Task: estimate the r²SCAN result for a Tc-on-In substitution (TcIn) in InP (in the q = 0 charge state) (remark: such values missed their lab check, which had only other elements; one k-point can split like atoms by about 0.3 eV).
Answer: P 2p ΔBE (initial state, defective minus perfect crystal, 4-atom average at 2.3 Å from the defect center) 0.17 eV, In 3d ΔBE (initial state, defective minus perfect crystal, 11-atom average at 4.1 Å from the defect center) -0.01 eV and P 2p ΔBE (initial state, defective minus perfect crystal, 4-atom average at 4.9 Å from the defect center) -0.05 eV